First-principles data

Q: What does r2SCAN+rVV10 give for a substrate-free HfO2 film with a thickness of 3 cation layers, cut parallel to the (111) plane of the polar Pca21 crystal (polar axis c, with 4 H2O taken up on each face per 45 Å² cell) (remark: not checked against measurements; some molecules are loosely bound and turn easily; sensitive to the arrangement of H; the k-mesh can miss a band edge)?
A: The electron affinity (from the bulk band edge, polarization's positive face) is 0.54 eV and the electron affinity (from the bulk band edge, polarization's negative face) is 3.00 eV.

Q: What does r2SCAN+rVV10 give for a substrate-free ZrO2 film with a thickness of 12 cation layers, cut parallel to the (001) plane of the polar Pca21 crystal (polar axis c, with 2 H2O taken up on each face and 1 × (H⁺ taken off on the positive face and H⁺ added on the negative face) per 27 Å² cell) (remark: not checked against measurements; sensitive to the arrangement of H; the k-mesh can miss a band edge)?
A: The electron affinity (from the bulk band edge, polarization's positive face) is 1.85 eV and the electron affinity (from the bulk band edge, polarization's negative face) is 0.91 eV.

Task: estimate the one-shot HSE06 on r2SCAN+rVV10 orbitals and geometries result for an unsupported (001) nanosheet comprising 4 cationic layers of m-Hf0.5Zr0.5O2 (P21/c) (Hf and Zr in alternate planes, with 2 H2O taken up on each face per 27 Å² cell) (remark: not checked against measurements; sensitive to the arrangement of H; the k-mesh can miss a band edge).
Answer: electron affinity (from the bulk band edge, face with the higher vacuum level) 1.65 eV and electron affinity (from the bulk band edge, face with the lower vacuum level) 1.47 eV